First-principles data

According to LDA, Sn2Cd2Rb3CsTe8 [#16] (remark: doubtful: it includes the strain energy of another functional's geometry) has an enthalpy of mixing ΔH_mix from the I-42m end members Rb2CdSnTe4 and Cs2CdSnTe4 of 2.228 meV atom⁻¹.